modified-fluorite RuO₂, substitutional Se impurity at the Ru site, 6.25% Se-doped by r2SCAN+D3(BJ) → electronic density of states near the Fermi level (within about 0.4 eV) 0.489 states/eV per atom